DFT results

Calculations on monoclinic NiSSeZn in Cm with LDA yield a net magnetic moment μ of 0.0 μB/atom.
With r²SCAN, we obtain for trigonal CrHfN₃Zr in P3m1 (+0.75% uniaxial strain along [1-100]) a net magnetic moment μ of 0.0 μB/atom.
With r²SCAN, we obtain for BaMn4InO7 in Cmc21 a net magnetic moment μ of 0.0 μB/atom.
Calculations on CdI2-type manganese diiodide (at 4 GPa) with rev-vdW-DF2 (remark: not the ground state) yield a net magnetic moment μ of 1.7 μB/atom.
With GGA-PBEsol, we obtain for tetragonal FeMnNi₉Pt in P4mm (-2.4% biaxial strain in the (110) plane, other dimensions held) a net magnetic moment μ of 1.0 μB/atom.
With GGA-PBE, we obtain for orthorhombic HfO₄V in Pmc2₁ a net magnetic moment μ of 0.2 μB/atom.
Calculations on rocksalt europium(II) telluride with GGA-PBEsol yield a net magnetic moment μ of 3.5 μB/atom.
With GGA-PBE, we obtain for Cr3Te4 in C2/m (-2% biaxial strain in the (010) plane) a net magnetic moment μ of 1.4 μB/atom. In the lab, unstrained Cr3Te4 (monoclinic, C2/m) shows a saturation moment per atom of 0.986 μB.